Simulation summary

amorphous Cu69Hf31 by r²SCAN (remark: a learned potential made the glass) -> harmonic vibrational heat capacity per unit mass at 500 K 0.247 J/g·K, harmonic vibrational heat capacity per unit mass at 600 K 0.249 J/g·K
Co₀.₈W₀.₀₈P₀.₁₂ metallic glass by r²SCAN (remark: a learned potential made the glass; some cells are partly ordered) -> harmonic vibrational heat capacity per unit mass at 100 K 0.203 J/g·K, harmonic vibrational heat capacity per unit mass at 150 K 0.275 J/g·K, harmonic vibrational heat capacity per unit mass at 200 K 0.313 J/g·K, harmonic vibrational heat capacity per unit mass at 250 K 0.334 J/g·K, harmonic vibrational heat capacity per unit mass at 300 K 0.347 J/g·K, harmonic vibrational heat capacity per unit mass at 400 K 0.361 J/g·K